Computed values

transition-state theory on optB88-vdW//r2SCAN+rVV10 gives the reaction [C4H8S]H* + RuO4 → [C4H8S]ORuO2(OH)* at a full inhibitor layer of butanethiol (bound by BuSH → C4H9S* + ½ H2; 6.1 per nm²) on clean Cu(111) (at a gas pressure of 10 Pa, in a 1.48 nm² simulation cell) (remark: not checked against measurements; an unconfirmed saddle; the adsorbed precursor is ionized, so this holds only at about one per cell; with estimated vibrations) a base-10 logarithm of the unimolecular rate constant from the adsorbed state in s⁻¹ at 250 °C of -0.1.